DFT results

ZrPtSe4 (space group P2/m) by PBE+D3(BJ) => volume 22.2 Å³/atom
nickeline (nickel arsenide), started as P63/mmc by r²SCAN => density of states within about 0.2 eV of the Fermi level 0.485 states/eV per atom, mean Fermi velocity 5.999 10⁵ m/s